Simulation summary

A (100) film of PdCu8 (about 12 Å thick ({110} on the underlying cubic axes), with Zn for the outermost Cu) was studied in DFT-PBEsol, where its density of states within about 0.2 eV of the Fermi level equals 0.336 states/eV per atom.
As<sub>Se</sub> in CuGePSe [R3m] (1 of 13 replaced) was studied in HISS, where its density of states within about 0.4 eV of the Fermi level equals 0.103 states/eV per atom.
Neutral V<sub>La</sub> in LaSc<sub>3</sub>O<sub>6</sub> [R3] (calculated in a cell of 40 atoms) was studied in DFT-PBEsol, where its calculated widest gap near the Fermi level equals 4.097 eV and its calculated gap between filled and empty levels equals 0.000 eV.
Within DFT (r2SCAN), Mn<sub>2</sub>TiSe<sub>4</sub> (0 1 0) [Cm] (7.0-Å-thick slab) is found to have a largest spin moment on one atom of 4.519 μB.